According to r2SCAN+SOC, tetragonal Zr-Ag-Al compound Zr2AgAl (P4/mmm) (+1.5% strain along the [110] axis, no transverse cell relaxation) has a mean Fermi velocity of 3.552 10⁵ m/s, an energy relative to the unstrained cell of 2.162 meV/atom and a uniaxial stress, positive in tension of 2.320 GPa. At the HSE06 level, rhombohedral MnGe4SSe4 (R3m) (remark: not the ground state) shows a computed band gap of 0.9 eV.